Calculated properties

rhombohedral FrAuH$_{2}$ (R$\bar{3}$m); r2SCAN+rVV10; conduction-band density-of-states effective mass: 1.3 m₀; effective conduction band density of states (300 K): 3.7e+19 per cm³; energy separation between the two lowest conduction bands: 0.00 eV; effective hole mass: 1.4 m₀; density-of-states mass m$_{d}$* for holes: 2.2 m₀; N$_{V}$ (300 K): 8.4e+19 per cm³
Ac2Ta2O7Cl2 (C2/m); r²SCAN; electron mass parallel to the b-axis: 1.2 m₀; electron effective mass at 15° from the normal to the bc plane: 11 m₀; effective electron mass at 15° to the c direction: 22 m₀
hexagonal LaAuSb (P6$_{3}$/mmc); r2SCAN+rVV10; bulk modulus: 74 GPa
orthorhombic Sr$_{6}$Pt(CN$_{2}$)$_{2}$N$_{3}$ (P2$_{1}$2$_{1}$2); r²SCAN; cell volume per atom: 17.6 A^3/atom